First-principles data

| Compound | Space group | Case | Functional | Hole eff. mass (directional harmonic avg.) [m0] |
|---|---|---|---|---|
| WS2 (tungsten disulfide) | P63/mmc | two-dimensional crystal, 2 layers | LDA | 0.893 |